First-principles data

GW (G0W0 from HSE06) run on potassium iron oxide KFeO2 (#122), Pb_{Fe} defect, 1 in 8 finished: calculated widest gap near the Fermi level = 2.469 eV, calculated gap between filled and empty levels = 2.469 eV